Computed values

* P_Si–H complex near the interface of HfO2/SiO2 on Si0.75Ge0.25(001) strained to Si, d = 2.1 Å into Si0.75Ge0.25, measured from interface 1 (SiO2 on the upper (001) face of Si0.75Ge0.25): r2SCAN (remark: one site in one model; includes a wider rearrangement of the stack; its depth differs with its charge; not checked against measurements) Eb(H) at constant q = +1 (vs. free H atom, Eb > 0 means bound) 1.78 eV